Calculated properties

With MACE-MPA-0 (machine-learned potential), we obtain for Ti$_3$IrCo$_2$ intermetallic [P$\bar{3}$m1] (remark: without LO-TO splitting) an ω$_{max}$(Γ) of 264 cm^-1.

With r²SCAN, we obtain for Cd3S2Te [Cm] (+1.5% biaxial strain in the (001) plane) a hole effective mass (harmonic mean over directions) of 0.293 mₑ, an E$_{strained}$ − E$_{unstrained}$ of 3.063 meV atom⁻¹ and a mean biaxial stress (tension positive) of 1.283 GPa.

Calculations on CSe2 [P42/mnm] (at 2 GPa, started as P42/mnm) with r2SCAN+D3(BJ) yield an average volume per atom of 25 Å3/atom.

With r²SCAN, we obtain for Cs2NaScCl6 double perovskite [Fm-3m] (+1% biaxial strain in the (001) plane) a calculated direct band gap of 4.381 eV.

Calculations on Ba$_2$PbBr$_3$I$_3$ [P$\bar{6}$2c] with PET-OMAD-S (machine-learned potential) yield a frequency of the highest optical mode at Γ in the computed cell of 125.5 cm^-1 and an energy relative to the P$\bar{6}$2m ordering of -2.030 meV atom⁻¹.

With HSE06, we obtain for V2CO [P63/mmc] (+2.4% shear strain between [0001] and [1-100]) an electronic DOS in a window of about ±0.2 eV centered on the Fermi energy of 0.333 states/eV per atom, an E$_{strained}$ − E$_{unstrained}$ of 1.499 meV atom⁻¹ and a shearing stress of 2.240 GPa.

With r2SCAN+D3(BJ)-ATM, we obtain for Ba2UP2O10 [C2/m] (+2.25% biaxial strain in the (100) plane) a calculated band-gap energy of 2.5 eV.

With GGA-PBEsol, we obtain for SrNi2O3 [Cmmm] an electronic DOS in a window of about ±0.2 eV centered on the Fermi energy of 0.649 states/eV per atom, a spin polarisation in the vicinity of the Fermi level of -33.36 % and a maximum local spin moment of 0.316 μ_B.